formula, symmetry, system, theory, remark, result
a-In–Ga–Zn–O with cation ratio In:Ga:Zn = 2:3:1, -, "O atom (neighbours Ga at 2.02 Å (which has 5 O), In at 2.11 Å (4 O), In at 2.14 Å (5 O); 2.54 Å from the defect) at an O vacancy (charge 0; the missing O was bonded to 2 In and 2 Ga; nearest metals Ga at 1.6 Å, In at 2.0 Å, In at 2.2 Å, Ga at 2.2 Å and Zn at 3.5 Å), convolved with a 1 eV broadening function, energies calibrated on the observed peak of ZnO", r2SCAN with half a core hole, such values missed their lab check; a learned potential made the glass, oxygen K-edge XAS onset (0.25 Mb cross-section threshold) 530.66 eV; center of mass of the O K-edge XAS spectrum between 528 and 548 eV 538.28 eV; O K-edge XANES peak energy (peak 1 of 3) 533.9 eV; energy of the 2nd of 3 maxima in the oxygen K-edge X-ray absorption spectrum 539.4 eV; hν at O K-edge XAS peak 3 of 3 545.3 eV
5L MoSe2 (AbA/CaC/AbA/BcB/CaC), -, "anion positions in capital letters, lowest atomic plane first", rev-vdW-DF2, not checked against measurements, valence band edge referenced to the upper vacuum level -5.304 eV; conduction band minimum relative to the top vacuum level -4.424 eV
amorphous indium-gallium oxide (2:1 In:Ga), -, "In atom (with a share of the trapped electrons; neighbours O at 2.10, 2.17, 2.27 and 2.37 Å; nearest metal In at 2.97 Å; 1.59 Å from the defect) at an O vacancy with one H 4.1 Å away (charge -1; as H on metal; the missing O was bonded to 1 In and 2 Ga; the metals nearest to the vacant site are In at 1.6 Å, In at 1.6 Å, In at 2.9 Å, In at 3.2 Å and Ga at 3.5 Å)", LAK ΔSCF on r2SCAN geometries, "not checked against measurements; a learned potential made the glass; metals trap two of the electrons, and in HSE06 such forms are almost never as stable as charge +1; without the cell's charged background, about 0.2 eV higher per unit of positive charge", core-electron binding energy shift ΔCEBE of In 3d from the In mean in the defect-free film -0.33 eV
amorphous In-Ga-Zn oxide (In:Ga:Zn = 1:3:2), -, "Ga atom (bonded to 4 O; 2.53 Å from the defect) at an O vacancy (charge +2; the missing O was bonded to 1 In and 2 Ga; nearest metals Ga at 2.4 Å, In at 2.5 Å, Ga at 2.5 Å, Zn at 2.9 Å and Zn at 3.3 Å)", r²SCAN, "not checked against measurements; a learned potential made the glass; without the cell's charged background, about 0.2 eV higher per unit of positive charge; with the core hole its sign may differ", initial-state Ga 1s core-level binding energy shift relative to the Ga average in the defect-free film 0.35 eV; defect-induced initial-state shift in the Ga 1s binding energy of the same atom 0.21 eV
A-type La2O3, -, "sulfur interstitial, at the global minimum of its migration energy profile", HSE, a rival form or path lies close; not checked against measurements, "charge-state +2 relaxation volume, Fermi level pinned to the valence band edge 20.4 Å^3; ΔV_rel (q = +2, E_F = E_C) 22.1 Å^3"
O at an interstitial site near the interface between (11-20)-oriented 4H-SiC and its SiO2 overlayer, -, "depth 7.4 Å in 4H-SiC (interface 2), coordination 1C+2Si for q = +2, 4Si for q = -2", HSE, one site in one model; one charge is only metastable; this method missed its lab check, E_opt(-1 → 0) above E_V of 4H-SiC 3.21 eV; E_relax after vertical transition (-1 → 0) 0.31 eV; configuration coordinate displacement ΔQ for the 0/-1 transition 0.9 amu^½ Å
clean rutile SnO2(110), -, "ordered monolayer of the alcohol C8H18O (R-OH → RO* + H*, R = octyl, H* on a surface anion), packing density 2.33 molecules/nm², 1 per supercell", rev-vdW-DF2, this kind of calculation missed its lab check; sensitive to the slab's thickness, "height of the monolayer's topmost atom above that of the uncoated surface, excluding hydrogen atoms 4.9 Å"
wurtzite GaN, -, "aluminum-silicon pair (Al_{Ga}–Si_{Ga}), charge +1, Cs symmetry, local vibrational mode: the 2nd highest of 9 found about its light atoms, mainly a stretch of N-Si", r²SCAN, further local modes may be missing; may lie within the host's longitudinal optical band, squared amplitude of the normalised mass-weighted eigenvector on one N atom at a distance of 1.78 Å from the defect Si 0.58; proportion of the vibrational mode's kinetic energy localised on the silicon of the defect 0.19
NH3 oxidative addition at the (acac)Cu fragment to form (acac)CuH(NH2) in the gas phase, -, acac: acetylacetonate, ωB97X-D3(BJ), "a species has a lower, rearranged form; a species is a high-lying triplet, not what would really form", "r_N–H (broken bond, product geometry) 2.55 Å; N–H Mayer bond order in the product (broken bond) 0.00; distance between the newly bonded Cu and N atoms in the product 1.97 Å; Cu-N Mayer BO (bond formed, product) 0.56; distance between the newly bonded Cu and H atoms in the product 1.55 Å; Cu-H Mayer BO (bond formed, product) 0.90"
dissociation of surface-bound cyclo[C(CH2CH3)CH2CH2CH2CH] into cyclo[C(CH2CH3)CH2CH2CHCH]* and H* on Ni2Al3(10-11) terminated by Al, -, -, optB88-vdW//rev-vdW-DF2, not checked against measurements, "surface reaction energy ΔE, each adsorbate in its own cell -0.13 eV"
alpha-Ga2O3, R-3c, Ca on Ga's site, DD-RSH-CAM, the host's gap may be too wide; this method missed its lab check, E(+1/-1) - E_VBM 1.81 eV; E_CBM - E(+1/-1) 4.08 eV
amorphous indium-zinc oxide (1:1 In:Zn), -, "In atom (bonded to 5 O; 3.93 Å from the defect) at interstitial H (charge -1; as H on metal; nearest metals Zn at 1.7 Å, In at 1.9 Å, Zn at 2.9 Å, Zn at 3.3 Å and Zn at 3.4 Å)", r²SCAN, "such values missed their lab check, which had only other elements; a learned potential made the glass; usually not the lowest form at this charge; includes a lasting rearrangement of the glass", ¹¹⁵In quadrupole coupling C_Q (eQV_zz/h) -167 MHz; EFG asymmetry parameter η 0.65
wurtzite AlN, -, "substitutional indium on the aluminum site, electrically neutral", r2SCAN + T-matrix, not checked against measurements, lowest phonon resonance frequency (sharp or broad resonance) in the scattering phase shifts 4.0 THz
perovskite BaTiO3 with 1 Ga for Ti and 1 Ta for Ti in 8 formula units, -, "lowest arrangement found, stress-free, space group Cm, pseudocubic axes a ≤ b ≤ c", PBEsol on r2SCAN+rVV10 geometries, not checked against measurements, average Born effective charge of Ta along the a axis 7.93 e; mean Born charge of tantalum in the b direction 7.93 e; mean tantalum Born dynamical charge along c 6.56 e; average Born effective charge of Ga along the a axis 4.42 e; mean Born charge of gallium in the b direction 4.42 e; mean gallium Born dynamical charge along c 4.23 e
amorphous Ga-Zn oxide (Ga:Zn = 5:1), -, "O atom (of a hydroxyl; neighbours Ga at 1.89 Å (which has 4 O), Ga at 1.94 Å (4 O); H at 0.968 Å; 0.97 Å from the defect) at interstitial H (charge +1; as a hydroxyl; nearest metals Ga at 2.5 Å, Ga at 2.6 Å, Ga at 3.1 Å, Ga at 3.4 Å and Ga at 3.5 Å), 1 eV broadening, energy scale calibrated to ZnO's measured peak", r2SCAN with a full core hole, not checked against measurements; a learned potential made the glass, "O K-edge XANES peak height (absolute cross section, peak 1 of 4) 2.07 Mb; σ_abs at O K-edge peak 2 of 4 0.66 Mb; O K-edge absorption cross section at the 3rd of 4 peaks 0.54 Mb; photoabsorption cross-section σ at O K-edge peak 4 of 4 0.43 Mb"
dissociation of adsorbed SiH3CH3 into adsorbed CH3 and SiH3 on the Si-terminated (112) surface of tetragonal MoSi2 carrying 16.9 F atoms per nm², -, 1.24 nm² surface supercell, r2SCAN+rVV10//rev-vdW-DF2, "the same calculation in rev-vdW-DF2 missed its lab check on clean surfaces' barriers; the layer has a lower arrangement that the search missed; the surface itself rearranges; the layer rearranges into a higher form than its reference, and a lower one may exist; may include a further rebuilding of the surface; the clean surface was searched harder than the layer; it binds differently on the clean surface", "transition-state energy relative to that on the clean surface, both referenced to the gas phase 2.38 eV"